First-principles data

LAK on r2SCAN geometries predicts that Ge (Fd-3m) with Sb on 1.56% of the Ge sites (6.8×10²⁰ cm⁻³) (periodic array of neutral dopants, at the undoped r2SCAN lattice, no spin-orbit coupling, conduction band edge taken at L) (remark: not checked against measurements; the sampled k-points may miss some valleys) has a Fermi level relative to the conduction band minimum of the undoped host at the same electron concentration with a jellium background of 0.374 eV.
scalar-relativistic ωB97M-V predicts that the S + As system (two neutral atoms in free space) (lowest electronic state found, relative to the separated-atom limit) (remark: not checked against measurements) has an energy relative to the separated atoms at R = 0.5 Å of 1053.0 eV, an energy relative to the separated atoms at R = 0.6 Å of 581.3 eV, an energy relative to the separated atoms at R = 0.7 Å of 335.4 eV, an energy relative to the separated atoms at R = 0.8 Å of 206.9 eV, an energy relative to the separated atoms at R = 0.9 Å of 133.7 eV and an energy relative to the separated atoms at R = 1 Å of 87.97 eV.
r2SCAN+rVV10 predicts that Al(Hf) substitutional point defect at the 180° domain wall with (010) wall plane in FE orthorhombic Pca2_1 HfO2 (with the tetragonal pattern reversed and the polar layers in register, which is locally Pbca, at -2% biaxial strain across the polar axis, charge -1, defect at (0, 0, 0) of the non-polar parent's cell, one defect per 52 Å² of wall) (remark: not checked against measurements; uncorrected for its images' field, which can attract the wall) has an E_bind (defect–wall, positive when attractive) of 0.019 eV and a magnitude of the energy change of the defect from one domain to the other of 0.000 eV.
r2SCAN+rVV10//rev-vdW-DF2 gives *AlHBr2 → *AlBr2 + *H on Al3Ta(110) (Al-terminated) (remark: the same calculation in rev-vdW-DF2 missed its lab check; the top lies below the separated reactants or products) a reaction barrier measured from the adsorbed reactant of 0.62 eV and an apparent activation barrier, referenced to the gas-phase reactant of -1.92 eV.
HISS gives interstitial O in a non-crystalline In-Ga-Zn mixed oxide (In:Ga:Zn = 2:3:1 by moles of metal) (site where it relaxes to a peroxide ion in the 0 charge state, one O coordinated to In at 2.10 and 2.13 Å, the other to Ga at 1.91 Å and In at 2.33 Å, Fermi level at the CBM, relative to ½O2) (remark: a learned potential made the glass; not checked against measurements, and a related check on crystals missed; one site in one model) a formation energy at charge 0 of 0.91 eV and a formation energy at charge -2 of -1.79 eV.
HSE06 predicts that the self-trapped-hole peroxide state (q = +2) in low-density amorphous InGaZnO4 (ρ = 5.24 g/cm³) (on atoms within a few Å of an O site at the VBM, initial O–In bond lengths 2.06, 2.08 and 2.09 Å) (remark: a learned potential made the glass; not checked against measurements, and a related check on crystals missed; one site in one model; includes a lasting rearrangement of the glass) has a charge-state transition level (2+/0) under the CBM of 1.58 eV and a charge-state transition level (2+/0) referenced to the VBM of 0.78 eV.
r²SCAN predicts that the C-N pair (interstitial C and interstitial N) in Ir (space group Fm-3m) (108-site supercell, 4.19 Å apart, sharing no host neighbours, C beside 6 Ir, N beside 4 Ir) has a change in relaxation volume upon pair formation of 0.0 Å³, a maximum displacement d_max of the host atoms of 0.25 Å, a C Bader charge of -0.61 e, a shortest C-Ir interatomic distance of 2.03 Å, a N Bader charge of -0.85 e and a shortest N-Ir interatomic distance of 1.91 Å.
optB88-vdW//rev-vdW-DF2 gives cyclo[CH(SiH)CHCHCHCH] adsorbed on Si-terminated CoSi2(111) (remark: the same calculation in rev-vdW-DF2 missed its lab check) a formation energy relative to SiH4(g), CH4(g) and H2(g) of 4.79 eV.
rev-vdW-DF2 gives an adlayer of atomic B on Pt(111) (1.29 nm² cell) a ΔEf per adsorbate at 0.8 nm^-2 vs. BH3(g) and H2(g), mean of -1.97 eV and a ΔEf per adsorbate at 2.3 nm^-2 vs. BH3(g) and H2(g), mean of -1.96 eV.
ωB97M-V//r2SCAN+rVV10 gives the reaction [C4H8O]* + Mo(PhEt)2 → [C4H8O]Mo(PhEt)* + PhEt (Mo(PhEt)2 = bis(ethylbenzene)molybdenum) at a full inhibitor layer of butanal (bound by butanal → C4H8O*; 0.9 per nm²) on amorphous Si3N4 with 4.3 NH2 and 4.3 NH per nm² (1.16 nm² cell) (remark: not checked against measurements; crowded by its periodic images; from a constrained structure, not a true saddle; its edge-sharing tetrahedra may be unusually reactive; one patch of a glass that a learned potential made; the slab has a lower form) an ETS − EIS, with the adsorbed state as initial state (IS) of 2.43 eV.
ωB97X-D3(BJ) gives gaseous YO⁻ (singlet, anion of: yttrium monoxide) a Hirshfeld partial charge on yttrium of -0.31 e and a Hirshfeld partial charge on oxygen of -0.69 e.
RPBE predicts that Si replacing Sc at the coincidence heterointerface of Al3Sc(111) and the Ti-terminated (111) face of TiN (one solute atom per 0.87 nm², with TiN strained -3.4% and -3.4% to fit a 1:4 surface-cell match at 0° rotation) (remark: the same calculation in r2SCAN missed its lab check; an idealized interface, with no sites tried inside the TiN; the conductor would break within itself first) has a Rice-Wang embrittlement energy per solute atom, signed negative for embrittlers and positive for cohesion enhancers, solute ending up on the Al3Sc fracture surface of 0.89 eV.
CCSD(T)//ωB97X-D3(BJ) predicts that the reaction AlH3(NH3)(g) + e⁻ → AlH2(NH3)(g) + H⁻(g) (remark: not checked against measurements) has a reaction threshold energy from thermochemistry at 0 K of 3.02 eV.
r2SCAN+rVV10 gives (111)-oriented bixbyite-phase In2O3 with HF adsorbed on its previously bare surface at an areal density of 6.8 nm⁻² (in-plane supercell area: 1.78 nm2) (remark: a rebuilt layer, which a real surface needn't reach; from a provisional projection) a mean F-In ICOHP for added F bonded to 2 In of -2.95 eV and an ICOBI_avg (F–In) for added F with 2 F–In bonds of 0.28.
LDA predicts that wurtzite GaN ((0001) film at +1% biaxial strain, single domain) (remark: not checked against measurements) has a piezoelectric coefficient e33 of 0.92 C/m2, a piezoelectric coefficient e31 of -0.37 C/m2, a piezoelectric coefficient e15 of -0.27 C/m2 and an e31,f of -0.59 C/m2.
r2SCAN+rVV10 with PBEsol's Born charges and ε∞ predicts that TiO2:Al,F (rutile, 1 Al_Ti + 1 F_O in 8 f.u.) (single-domain (110) thin film coherent with MoO2, at 0 K and constant strain, energetically preferred among sampled configurations, P1 structure, axes a ≤ b of the rutile parent cell) (remark: this method missed its lab check; the cell is polar, so this may be a frozen ferroelectric's response; undoped rutile TiO2 comes out much too soft) has a lowest principal static dielectric constant of 38.7, a principal static dielectric constant ε2 (ε1 ≤ ε2 ≤ ε3) of 46.8 and a highest principal value of the static permittivity tensor of 67.4.